As1 In2 K2 P1 (#2) was studied in LDA (remark: doubtful: it includes the strain energy of another functional's geometry), where its energy of mixing from KInP and KInAs in the C2/m structure equals 1.094 meV/atom.